SnAgPd4, slab model of the (100) surface, about 8 Å thick (on the ordered crystal's own axes), with Ni for the outermost Pd by PBEsol -> average DOS within approximately ±0.2 eV of the Fermi level 1.057 states/eV per atom, spin polarization P close to the Fermi level -13.65 %, highest spin magnetic moment among all atomic sites 0.126 μB
AlRu4Nb2Ti (R-3m, #166), V_Ti^× defect, 32-atom cell, from the pure elements by r²SCAN+SOC (remark: doubtful: it includes the strain energy of another functional's geometry) -> energy of formation 2.49 eV
Ti2Cu4Ag4SeS7 (C2, #5), close pair by PBEsol -> defect–defect interaction energy (negative if attractive) -0.004 eV
Co3Si (Cmcm) by BLYP -> magnetization M 0.71 μB/atom
PbBi2Po4 (R-3m) by HISS -> computed lowest direct band-gap energy E_dir 0.361 eV, directional harmonic mean hole mass ⟨1/mh*⟩⁻¹ 0.082 m0
CdAg2SiS3Te (Cm, #8) by PBEsol -> me* 0.15 m0
skippenite (Bi2Se2Te) (R-3m), Br substituting for Te, 1 in 7 by HSE06+D3(BJ) -> computed energy of the lowest unoccupied state relative to the highest occupied state 0.000 eV
LiO2 (Pa-3, #205) by HSE06 (remark: doubtful: the cells may be in different spin or electronic states, so their differences needn't come from the stated change) -> computed Eg 0.00 eV
WV2B6 (P6/mmm, #191), (10-10) face, 9.0 Å film by TM -> work function φ 5.28 eV
Ba3SrTa2O9 (P-3m1), S substituting for O (6-fold site), 1 in 27 by optB86b-vdW (remark: doubtful: it includes the strain energy of another functional's geometry) -> substitution energy 2.73 eV
SbGaTe3 (P-1, #2), V_Te^× defect (site 1 of 3), 30-atom cell, from the pure elements by HSE06+D3(BJ) (remark: doubtful: it includes the strain energy of another functional's geometry) -> energy of formation 1.78 eV
U2SiGeO7N (P1), close pair by PBEsol -> cell length a 6.506 Å, lattice parameter b 6.505 Å, cell parameter along the c axis 7.068 Å, shortest N···N pair distance d_min 2.700 Å
Al2SiTe (I-42d), (110) surface, 18.9 Å film by HISS -> E_vac − E_CBM 4.20 eV
PbSnZnRh4Fe (I-4m2, #119) by PBEsol -> E_form -0.20 eV/atom
ordered Hf0.5Ti0.5N (P-3m1, #164), (10-10) face, 8.9 Å film by PBEsol -> average DOS within approximately ±0.2 eV of the Fermi level 0.405 states/eV per atom
TaAgRb2S4 (Fddd, #70), (010) face, 13.5 Å film by HSEsol -> E_vac − E_CBM 2.51 eV
BC8 Si, Co_Si defect, 1 in 64 by rVV10 (remark: doubtful: it includes the strain energy of another functional's geometry) -> substitution energy 0.75 eV
Pb2ScNaO6 (R3, #146), V_O^× defect (site 1 of 2), 30-atom cell by r2SCAN -> average outward relaxation of the first-neighbor shell around the defect 0.077 Å, largest atomic shift in the host crystal 0.486 Å
CrTiP (P-62m, #189) by PBEsol+DMFT -> computed Eg 0.00 eV
SrAuBi (P-6m2), (11-20) surface, 14.3 Å film by HSE06 (remark: doubtful: it includes the strain energy of another functional's geometry) -> surface energy σ 0.58 J/m2
Nb3TaAs2P2 (C2, #5), S_As defect (site 2 of 2), 1 in 8 by PBEsol -> substitution energy -0.91 eV
Ti3SiGe2 (P63/mmc, #194), Nb_Ti defect (next to 6 Ge), 1 in 18 by HSE06 -> substitution energy 0.59 eV
Al3Pd5 (P63/mcm, #193), V_Pd^× defect (8-fold site), 32-atom cell, Al-rich by PBEsol -> energy of formation 0.28 eV
RuTaHf2 (P4/mmm, #123), (110) face, 11.3 Å film by r2SCAN -> average DOS within approximately ±0.2 eV of the Fermi level 0.855 states/eV per atom